Computed values

## HCOOH adsorbed on C2H5-precovered Ru(10-15) with 5.9 C2H5 per nm², surface cell area 1.35 nm²
rev-vdW-DF2 results
remark: the layer rearranges into a higher form than its reference, and a lower one may exist; the layer has a lower arrangement that the search missed; the search may have missed a lower arrangement of the layer
shortest bond from adsorbate O to surface Ru: 2.15 Å
longest O-C bond length within the adsorbate: 1.31 Å
C-H bond length within the adsorbate: 1.10 Å
O-H bond length within the adsorbate: 1.03 Å